Simulation summary

Q: What does rev-vdW-DF2 give for the band of the O-H stretch of weakly hydrogen-bonded OH bonded to Si (4 modes per cell) at the reacting site after the step O-H* + MoOCl4 → O-MoOCl3* + HCl on α-cristobalite SiO2(101) slab bearing 4.9 single silanols (≡Si-OH) per square nanometer of surface (cell area 1.6 nm²) (remark: the product may have lower forms)?
A: The mean bond distance of the stretching bonds is 0.975 Å.